Calculated properties

With BEEF-vdW on rescaled rev-vdW-DF2 geometries, we obtain for Ru substituting for one Ti atom at a depth of 2.2 Å in Ti(0001) (remark: the same calculation in rev-vdW-DF2 missed its lab check on pure metals; magnetic, but relaxed without spin; run without spin, though it may be magnetic; a whole plane shifted sideways, so it may depend on the slab's size) a Ru-for-Ti substitution energy vs. solid ruthenium and titanium of -0.52 eV and a segregation energy relative to the equivalent site 4.5 Å below the surface (negative if this site is favored) of -0.02 eV.
With scalar-relativistic r2SCAN, we obtain for the Br–Ag pair (neutral atoms, isolated) (lowest electronic state found, spin-unrestricted) (remark: spin-contaminated, so the true ground state's may differ) a number of unpaired electrons (n_α − n_β) at r = 0.4 Å of 0.00 and a number of unpaired electrons (n_α − n_β) at r = 0.7 Å of 0.00.
With rev-vdW-DF2//r2SCAN+rVV10, we obtain for the etch step *IrBr2 + *Br → IrBr3(g) (the Ir is an adatom, and takes Br from the terrace) on (111) surface of iridium carrying 1.0 Br per nm² on the terrace (1.02 nm² cell) (remark: not checked against measurements; the product is barely a minimum) a ΔE_rxn (to adsorbed products) of 0.16 eV.
With DFT-r2SCAN, we obtain for wurtzite AlN with Be on 25% of the cation sites and Si on 25% of the cation sites (stress-free, one quasi-random Al24Be12Si12N48 cell, single domain) (remark: the same calculation in r2SCAN+rVV10 missed its lab check) a piezoelectric charge coefficient (d33) of 3.1 pm/V, a piezoelectric charge coefficient (d31) of -1.1 pm/V, a piezoelectric charge coefficient (d15) of -1.0 pm/V and a d33,f (clamped film, along c) of 2.51 pm/V.